| crystal | system | functional | remark | C-O distance at the transition state (a bond that the reaction forms) [Å] | H-O distance at the transition state (a bond that the reaction forms) [Å] | C-H distance at the transition state (a bond that the reaction breaks) [Å] | lower bound on the transition state's imaginary frequency [cm-1] |
|---|---|---|---|---|---|---|---|
| SiO2(101) surface (α-cristobalite) bearing 4.9 OH/nm² as single silanols | reaction O-SiH(NMe2)2* + O3 → O-SiH(NMe2)(NMeCH2-OOOH)* (oxidant's insertion; following O-H* + SiH(NMe2)3 → O-SiH(NMe2)2* + HNMe2; the grafted Si is bonded to one O of the surface), surface cell area 1.63 nm² | r2SCAN+rVV10 | the saddle covers only a later part of the step; the saddle may be that of another motion | 3.12 | 0.97 | 3.52 | 42 |